Computed values

Crystal  System  Method  Remark  Mean ICOHP of the intact Ag–Ag back bonds before modification, for surface Ag bonded to 2 N of the added atoms [eV]  Final-state average ICOHP of the unbroken back bonds to Ag of surface Ag atoms having 2 added N neighbours [eV]
N-adsorbed Ag(111) (θ = 13.9 N/nm², initially adsorbate-free surface)  0.86 nm² cell  r2SCAN+rVV10  a rebuilt layer, which a real surface needn't reach; from a provisional projection; the slab may be too thin  -0.61  -0.36